{"formula": "the gas-phase dissociative ionization e⁻ + MoBr(CO)2 → Mo(CO)2⁺ + Br + 2 e⁻", "xc": "r²SCAN-D4//ωB97X-D3(BJ)", "remark": "not checked against measurements; a ground state's spin is unsure", "E_th (thermochemical, 0 K) [eV]": 11.07}
{"formula": "bare Ru(0001) slab", "case": "tetrakis(dimethylamido)hafnium adsorbed on a full inhibitor layer of methanethiol (bound by MeSH → CH3S* + ½ H2; 6.3 per nm²), less one molecule per cell,, in-plane cell area 1.57 nm²", "xc": "optB88-vdW//r²SCAN+rVV10", "remark": "not checked against measurements; the inhibitors move aside, over an unknown barrier", "adsorption energy of the intact molecule, negative when bound [eV]": -0.55}
{"formula": "tungsten semicarbide (W2C)", "sg": "P-31m, no. 162", "case": "silicon-on-tungsten substitution (SiW), chemical-potential range limited by precipitation of the pure elements or by vacancies forming spontaneously, without other compounds as competing phases", "xc": "DFT-r2SCAN", "remark": "not checked against measurements", "defect formation energy of dissolved Si, W-rich chemical potentials, bulk Si reference [eV]": 1.94, "defect formation energy of dissolved Si, C-rich chemical potentials, bulk Si reference [eV]": 1.90}
{"formula": "H-terminated Si(111) with one H per top-layer Si atom", "case": "etch step (*Si)2SiBr2 + Br2(g) → (*Si)SiBr3 + *SiBr (Br2 breaking the Si-Si back bond; once the site has reacted with 1 HBr), 1.15 nm² slab cell", "xc": "r²SCAN+rVV10", "remark": "a ligand bridges two atoms, which the equation doesn't show; other bonds change too", "reaction ZPE change, ΔZPE_rxn (product minus separated reactants) [eV]": 0.00}
{"formula": "(01-12) InF3", "case": "reaction In(acac)2* + F* + Hacac(g) → In(acac)3* + HF(g) at a top In atom (originally bonded to 6 F), 1.17 nm² slab cell", "xc": "RPBE//r²SCAN+rVV10", "remark": "not checked against measurements; a state may be metastable; crowded by its periodic images", "ΔE_uptake of the ligand [eV]": 2.19}
{"formula": "amorphous SiO2 with 4.1 Si-CH3 groups/nm²", "case": "N atom (in a molecule with no bond to the surface; bonded to 2 H and C) of intact adsorbed aniline, θ = 0.69 nm⁻²", "xc": "HSE06 ΔSCF on r²SCAN+rVV10 geometries", "remark": "not checked against measurements; one small patch, and a learned potential made the glass", "N 1s core-level shift with respect to N bound to 2 H and C in gaseous aniline [eV]": -1.65}
{"formula": "the reaction Al(acac)(CH3)2* → Al(acac)(CH3)* + CH3* on Mo(111)", "case": "acac: acetylacetonate", "xc": "harmonic transition-state theory on RPBE//rev-vdW-DF2", "200 °C forward rate constant, log10(k/s⁻¹)": 10.6, "300 °C forward rate constant, log10(k/s⁻¹)": 11.2, "400 °C forward rate constant, log10(k/s⁻¹)": 11.6, "log10(k_rev/s⁻¹) at 300 °C, per site at unit coverages": 7.0, "log10 of the reactive sticking probability at 300 °C": -0.8}
{"formula": "wurtzite-type AlN with zinc substituted on 8.33% and silicon on 8.33% of the cation sites", "case": "(0001) film, 0% biaxial strain, one Al40Zn4Si4N48 SQS, lowest-barrier unconstrained switching path found, 48 f.u.", "xc": "DFT-PBEsol", "remark": "not checked against measurements", "polarization switching barrier [meV per formula unit]": 87.4}
{"formula": "H transfer from adsorbed COOH to the Ni/Si-terminated NiSi(010) surface (unit cell with b < a < c) to give CO2* and H*", "xc": "r²SCAN+rVV10//rev-vdW-DF2", "remark": "not checked against measurements", "ΔE of reaction with adsorbates at infinite separation [eV]": -0.59}
{"formula": "Cu2O(100) with 5.6 bridging OH per nm² (a model of copper's native oxide)", "case": "reaction C2H3O2* + H2 → AcOH + H* at a full inhibitor layer of acetic acid (bound by AcOH + OH* → C2H3O2* + H2O; 5.6 per nm²), 1.43 nm² cell", "xc": "r²SCAN+rVV10", "remark": "this method missed its lab check on layers' densities and losses; the reference surface relaxed to a lower form", "net reaction energy with reactants and products at infinite separation [eV]": 0.54}
{"formula": "amorphous In-Ga-Zn oxide (In:Ga:Zn = 2:1:2)", "case": "O atom (bonded to 1 In, 1 Ga and 2 Zn; 3.69 Å from the defect) at interstitial H (charge +1; as a hydroxyl; nearest metals Zn at 2.5 Å, Zn at 2.6 Å, In at 2.8 Å, Zn at 2.9 Å and Zn at 3.0 Å)", "xc": "HSE06 on r²SCAN geometries", "remark": "such values missed their lab check; a learned potential made the glass", "C_Q(¹⁷O) [MHz]": 3.70}
{"formula": "bond scission in cyclo[C(CH2CH3)(SiCl3)CHCHCHCH]* giving (EtCp)* and SiCl3* on the Ni-terminated (100) facet of δ-Ni2Si (cell edges b < a < c)", "xc": "optB88-vdW//rev-vdW-DF2", "remark": "not checked against measurements", "ΔE of reaction with adsorbates at infinite separation [eV]": -1.16}
{"formula": "amorphous 4:2:3 indium-gallium-zinc oxide", "case": "O atom (bonded to 1 In, 1 Ga and 1 Zn at 1.89 to 2.10 Å), quenched structure 5, no defects", "xc": "DFT-r2SCAN", "remark": "such values missed their lab check; a learned potential made the glass", "C_Q(¹⁷O) [MHz]": 4.98, "asymmetry parameter η of the electric field gradient tensor": 0.83}
{"formula": "barium-doped HfO2 in the polar Pca2_1 phase, Ba on 3.12% of cation sites with compensating V_O on 1.56% of O sites", "case": "one Hf31BaO63 quasi-random supercell as a single-domain (001) film, equibiaxial strain of +1%, Voigt axes set with 1 on the long axis and 3 on the polarization vector counted from the fluorite structure", "xc": "DFT (LDA)", "remark": "not checked against measurements", "C11 [GPa]": 366, "C22 [GPa]": 371, "C33 [GPa]": 361, "C23 [GPa]": 119, "C13 [GPa]": 112, "C12 [GPa]": 132}
{"formula": "amorphous In2O3", "case": "In atom (bonded to 6 O at 2.11 to 2.25 Å) (the higher in coupling of 2 such), defect-free, quenched sample 4", "xc": "HSE06 on r²SCAN geometries", "remark": "such values missed their lab check, which had only other elements; a learned potential made the glass", "indium-115 quadrupolar coupling C_Q [MHz]": 192}
{"formula": "a parallel bilayer of MoS2 in AbA BcB stacking", "case": "under a vertical pressure of 2 GPa, sites lettered from the bottom, anions in capitals", "xc": "rev-vdW-DF2 with spin-orbit coupling", "remark": "not checked against measurements", "valence-band splitting Δ_v(K) between the two highest bands [meV]": 101, "mean on-site electrostatic potential of the top layer with respect to that of the bottom layer [mV]": -88.2}